Simulation summary

La3Co2(CN)2N (I4/mmm) / r²SCAN / mean atoms-in-molecules (AIM) basin volume for La 18.7 Å³ / mean atoms-in-molecules (AIM) basin volume for Co 10.7 Å³ / mean atoms-in-molecules (AIM) basin volume for C 8.3 Å³ / mean atoms-in-molecules (AIM) basin volume for N 13.5 Å³
YAgSi (Pnma) / r²SCAN / mean atoms-in-molecules (AIM) basin volume for Y 15.7 Å³ / mean atoms-in-molecules (AIM) basin volume for Ag 21.0 Å³ / mean atoms-in-molecules (AIM) basin volume for Si 23.5 Å³
Fe₂Sn₃ (P-4c2) / r²SCAN / mean atoms-in-molecules (AIM) basin volume for Fe 14.3 Å³ / mean atoms-in-molecules (AIM) basin volume for Sn 22.2 Å³
Cs₃ReO₅ (Cmcm) / r²SCAN / mean atoms-in-molecules (AIM) basin volume for Cs 33.9 Å³ / mean atoms-in-molecules (AIM) basin volume for Re 10.2 Å³ / mean atoms-in-molecules (AIM) basin volume for O 16.6 Å³
Ca₂RhIr₃Ga₄ (P-4m2) / r²SCAN / mean atoms-in-molecules (AIM) basin volume for Ca 13.3 Å³ / mean atoms-in-molecules (AIM) basin volume for Rh 20.3 Å³ / mean atoms-in-molecules (AIM) basin volume for Ir 26.0 Å³ / mean atoms-in-molecules (AIM) basin volume for Ga 14.1 Å³
K₃SnTe₃ (P2₁/c) / r2SCAN+rVV10 / mean atoms-in-molecules (AIM) basin volume for K 24.0 Å³ / mean atoms-in-molecules (AIM) basin volume for Sn 26.6 Å³ / mean atoms-in-molecules (AIM) basin volume for Te 58.3 Å³
C₁₁H₁₅NO₅ (P-1) / r2SCAN+rVV10 / mean atoms-in-molecules (AIM) basin volume for C 8.1 Å³ / mean atoms-in-molecules (AIM) basin volume for H 6.5 Å³ / mean atoms-in-molecules (AIM) basin volume for O 15.0 Å³ / mean atoms-in-molecules (AIM) basin volume for N 10.8 Å³
La3BiS6 (R-3) / r2SCAN+rVV10 / mean atoms-in-molecules (AIM) basin volume for La 22.4 Å³ / mean atoms-in-molecules (AIM) basin volume for Bi 21.4 Å³ / mean atoms-in-molecules (AIM) basin volume for S 34.2 Å³
Zn₃InGaO₆ (R3m) / r²SCAN / mean atoms-in-molecules (AIM) basin volume for Zn 10.5 Å³ / mean atoms-in-molecules (AIM) basin volume for In 11.8 Å³ / mean atoms-in-molecules (AIM) basin volume for Ga 7.9 Å³ / mean atoms-in-molecules (AIM) basin volume for O 13.0 Å³
Pt2Ga2O7 (Fd-3m) / r²SCAN / mean atoms-in-molecules (AIM) basin volume for Pt 12.6 Å³ / mean atoms-in-molecules (AIM) basin volume for Ga 8.1 Å³ / mean atoms-in-molecules (AIM) basin volume for O 10.2 Å³
Sr₂Ni₂In₃ (C2/m) / r²SCAN / mean atoms-in-molecules (AIM) basin volume for Sr 20.8 Å³ / mean atoms-in-molecules (AIM) basin volume for Ni 20.7 Å³ / mean atoms-in-molecules (AIM) basin volume for In 27.5 Å³
Rb₂SiSe₂S (C2/m) / r2SCAN+rVV10 / mean atoms-in-molecules (AIM) basin volume for Rb 29.3 Å³ / mean atoms-in-molecules (AIM) basin volume for Si 7.4 Å³ / mean atoms-in-molecules (AIM) basin volume for Se 44.5 Å³ / mean atoms-in-molecules (AIM) basin volume for S 34.8 Å³
Hf₃AgC (Cmcm) / r²SCAN / mean atoms-in-molecules (AIM) basin volume for Hf 15.7 Å³ / mean atoms-in-molecules (AIM) basin volume for Ag 26.0 Å³ / mean atoms-in-molecules (AIM) basin volume for C 14.5 Å³
Y2NiIrSi4 (Amm2) / r²SCAN / mean atoms-in-molecules (AIM) basin volume for Y 14.9 Å³ / mean atoms-in-molecules (AIM) basin volume for Ni 15.4 Å³ / mean atoms-in-molecules (AIM) basin volume for Ir 25.5 Å³ / mean atoms-in-molecules (AIM) basin volume for Si 16.4 Å³
AlPSe₄ (P222) / r2SCAN+rVV10 / mean atoms-in-molecules (AIM) basin volume for Al 6.2 Å³ / mean atoms-in-molecules (AIM) basin volume for P 14.9 Å³ / mean atoms-in-molecules (AIM) basin volume for Se 37.1 Å³
Sr3W2N6 (I4/mmm) / r²SCAN / mean atoms-in-molecules (AIM) basin volume for Sr 16.5 Å³ / mean atoms-in-molecules (AIM) basin volume for W 11.5 Å³ / mean atoms-in-molecules (AIM) basin volume for N 15.2 Å³